Calculated properties

Compound; Case; Theory; Remark; ³⁵Cl NQCC [MHz]
4H-SiC; complex of a Cl dopant on a C site and a vanadium dopant on a Si site, 4H polytype, charge -1, spin 3/2, on the hexagonal site of C and the hexagonal site of Si, about Cs symmetry, nucleus: Cl with 2 Si at 2.19 to 2.20 Å and 1 V at 2.34 Å, part of the defect, 2.34 Å from the atom with the most spin; PBEsol on HSE06 geometries; the sign means little, as η is near 1; 18.7